| Compound | System | Theory | Remark | Dopant solution energy (bixbyite Gd2O3 consumed, monoclinic HfO2 formed) [eV per Gd] |
|---|---|---|---|---|
| free-standing (-111) slab of monoclinic (P21/c) Hf0.5Zr0.5O2 with 6 cation layers | Hf and Zr in alternate planes, with 2 H2O taken up on each face, doped with 2 Gd for Hf and 1 O vacancy per 44 Å² cell, dopants in the outermost cation layer at the face with the higher vacuum level before doping | PBEsol on r2SCAN+rVV10 geometries | not checked against measurements | -0.199 |